DFT results

Formula & Symmetry & System & Functional & Remark & Result \\
\hline
α-quartz GeO2 & P3221 & (0001) surface, 5.6 Å film & PBE+D3(BJ) & - & electron affinity 5.57 eV \\
ordered HfGa$_{0.5}$Al$_{0.5}$ & No. 65 & - & PW91 & - & D(E) averaged from about 0.4 eV below to about 0.4 eV above E$_{F}$ 0.692 states/eV per atom \\
ordered Mg$_{0.5}$Zn$_{0.5}$O & No. 160 & neutral oxygen self-interstitial, 28-atom host supercell, chemical potentials taken from the elemental phases & r2SCAN meta-GGA & - & defect formation energy 1.54 eV \\
orthorhombic perovskite BaTiO$_{3}$ & - & lead-for-barium substitution, 1-in-8 replacement & DFT-LDA & - & substitutional energy 4.46 eV \\
chalcopyrite MgSiN2 & I-42d & (110) surface, 8.1 Å film & AM05 & - & VBM depth below vacuum 5.25 eV \\
NbSSe & No. 160 & two-dimensional crystal, number of layers: 1 & MS2 & - & D(E) averaged from about 0.2 eV below to about 0.2 eV above E$_{F}$ 0.884 states/eV per atom \\
ordered Sb$_{2}$S$_{1.5}$Te$_{1.5}$ & - & two-dimensional crystal & RPBE & doubtful & electron affinity 4.76 eV \\
AuAgZn$_{2}$(110) surface & No. 225 & 6.6 Å thin film & WC & - & D(E) averaged from about 0.2 eV below to about 0.2 eV above E$_{F}$ 0.365 states/eV per atom \\